Calculations on solid Hg(C9H18NS2)2 (C9H18NS2 has SMILES CC(C)CN(CC(C)C)C(=S)[S-]) (molecular crystal, space group C2/c, 4 formula units per primitive cell) with rev-vdW-DF2 yield a mean Hg-S bond length of 2.622 Å, a shortest H···H contact between neighboring molecules of 2.10 Å, a closest intermolecular S···H contact of 3.00 Å, a closest intermolecular C···H contact of 2.88 Å and a closest intermolecular Hg···S contact of 3.68 Å.